VSb2I2 (space group P-3m1) by r²SCAN+D3 → enthalpy of formation -0.5 eV per atom
TaNb2AuC2S (space group R3m) by DFT-r2SCAN → enthalpy of formation -0.7 eV per atom